DFT results

r2SCAN meta-GGA gives the (110) surface of ScNiAl4 [P21/m] (11.4 Å film) a density of states within about 0.2 eV of the Fermi level of 0.426 states/eV per atom.

r2SCAN meta-GGA gives C$_5$SiTa$_5$Ti [Cm] a density of states within about 0.4 eV of the Fermi level of 0.318 states/eV per atom.

r2SCAN+SOC predicts that the (10$\bar{1}$0) facet of PdSiZr [P$\bar{6}$2m] (11.4 Å film) (remark: doubtful: it includes the strain energy of another functional's geometry) has a surface energy of 2.34 J/m2.

PBEsol+DMFT predicts that Pb$_{\mathrm{Bi}}$ in Bi$_2$Ni [Pa$\bar{3}$] (1 in 16) has a largest lasting moment of a d shell in the paramagnet of 0.048 μB and a largest instantaneous moment of a d shell of 0.963 μB.

HSEsol gives the (110) facet of Cu$_4$MoPt$_5$ [P4/mmm] (7.8 Å film) a work function of 5.14 eV.

r2SCAN meta-GGA predicts that Cd$_4$Mg$_2$S$_4$SeTe [Cm] has a hole mass (harmonic mean over directions) of 0.369 m_e and an energy of mixing from MgCd2S2Te and MgCd2S2Se in the P3m1 structure of 2.083 meV/atom.

DFT (PBEsol) gives the (100) facet of CaGeNi [P4/nmm] (12.4 Å film) a surface energy of 1.02 J/m2.

OFR2 gives FeRhTa$_4$ [P4/mcc] a density of states within about 0.4 eV of the Fermi level of 0.946 states/eV per atom.